Calculated properties

The band of the Si-N stretch of NH2 bonded to Si (mixed with the motion of the slab's own bonds; rock of NH2 bonded to Si; one mode per cell) at the reacting site after the step N-MoF5* + N2H4 → N-MoF4(NHNH2)* + HF (earlier: MoF6 binds at N-H and loses F as HF; one surface proton had also moved) on β-Si3N4(0001) with 6.0 NH2 and 6.0 NH per nm² (1.5 nm² cell) was studied in PBEsol (remark: the product may have lower forms), where its average length of the bonds undergoing the stretching vibration equals 1.710 Å. The band of the Si-O stretch of O bonded to Hf and Si (one mode per cell) at the reacting site before the step O-H* + O-Hf(NEtMe)3* → (O)2Hf(NEtMe)2* + HNEtMe (earlier: Hf(NEtMe)4 binds at O-H and loses NEtMe as HNEtMe) on amorphous SiO2 surface carrying 4.1 × 10¹⁴ OH/cm² (cell area 1.5 nm²) was studied in r2SCAN+rVV10 (remark: one small patch, and a learned potential made the glass), where its average length of the bonds undergoing the stretching vibration equals 1.612 Å, its longitudinal Cartesian force constant between the bonded atoms equals 26.2 eV/Å² and its assigned motion's contribution to the vibrational band equals 46 %. The band of the Si-H stretch of SiH bonded to three Si (one mode per cell) at the reacting site before the step Si-H* + HfCl4 → Si-Cl* + HfHCl3 on Si(100)-(2×1), with one H on each dimer atom (1.2 nm² cell) was studied in rev-vdW-DF2, where its average length of the bonds undergoing the stretching vibration equals 1.505 Å. The band of the O-H stretch of OH bonded to Ge (one mode per cell) at the reacting site after the step O-H* + SiMe3(NMe2) → O-SiMe3* + HNMe2 on Ge(100)-(2×1) surface made up of H–Ge–Ge–OH dimers with all OH groups on one side of the row (cell area 1.3 nm²) was studied in rev-vdW-DF2 (remark: the product may have lower forms), where its average length of the bonds undergoing the stretching vibration equals 0.975 Å. The band of the O-H stretch of hydrogen-bonded OH bonded to two Hf (2 modes per cell) at the reacting site before the step O-H* + MoO2Cl2 → O-MoO2Cl* + HCl on HfO2(-111) (monoclinic, hydroxylated, terminal OH 2.3/nm², bridging OH 2.3/nm²) (cell area 1.3 nm²) was studied in PBEsol, where its average length of the bonds undergoing the stretching vibration equals 1.030 Å. The band of the Mo-Cl stretch of Cl bonded to Mo (one mode per cell) at the reacting site after the step N-H* + MoO2Cl2 → N-MoO2Cl* + HCl on AlN(10-10), with one NH2 on each top Al and one H on each top N (0.9 nm² cell) was studied in rev-vdW-DF2 (remark: the product may have lower forms), where its average length of the bonds undergoing the stretching vibration equals 2.390 Å. Within r2SCAN+rVV10, the band of the O-H stretch of OH bonded to two Al (the higher in wavenumber of 2 such; 2 modes per cell) at the reacting site before the step O-H* + Hf(MeCp)2Me(OMe) → O-Hf(MeCp)2(OMe)* + CH4 on hydroxyl-terminated α-Al2O3(0001) (15.3 μ-OH/nm²) (cell area 1.4 nm²) is found to have an average length of the bonds undergoing the stretching vibration of 0.957 Å and a longitudinal Cartesian force constant between the bonded atoms of 51.1 eV/Å². The band of the symmetric C-H stretch of CH3 bonded to C (one mode per cell) at the reacting site before the step Et* + H* → C2H6 (earlier: C2H6 dissociates at a bond to H) on clean (0001) surface of ruthenium (cell area 1.0 nm²) was studied in r2SCAN+rVV10, where its average length of the bonds undergoing the stretching vibration equals 1.095 Å and its longitudinal Cartesian force constant between the bonded atoms equals 29.4 eV/Å². Within rev-vdW-DF2, the band of the Si-Cl stretch of Cl bonded to Si (mixed with the motion of the slab's own bonds; 4 modes per cell) on Si0.5Ge0.5(100)-(2×1), with one Cl on each dimer atom (1.2 nm² cell) (remark: one random arrangement of the alloy) is found to have an average length of the bonds undergoing the stretching vibration of 2.061 Å. The band of the La-F stretch of F bonded to three La (one mode per cell) on fluorinated hexagonal La2O3(0001), with 15.0 F per nm² (cell area 1.2 nm²) was studied in PBEsol (remark: one of several forms of this termination), where its average length of the bonds undergoing the stretching vibration equals 2.411 Å.